DFT results

Within HSE06, NaLi5O6 in R32 (remark: doubtful: the cell and its end members may not have kept one structure) is found to have a mixing enthalpy with respect to P$\bar{6}$m2 LiO and P$\bar{6}$m2 NaO of 57.56 meV atom⁻¹.